1. wurtzite GaN (P63mc), Al on Ga's site next to interstitial N, charge +1, spin 1, about Cs symmetry, nucleus: Ga with 4 N at 1.96 Å, 2.92 Å from the atom with the most spin: HSE06 (remark: the isotropic part lacks core polarization) principal ⁶⁹Ga hyperfine value (smallest in size) -7.28 MHz, principal ⁶⁹Ga hyperfine value (middle in size) -9.06 MHz, principal ⁶⁹Ga hyperfine value (largest in size) -9.18 MHz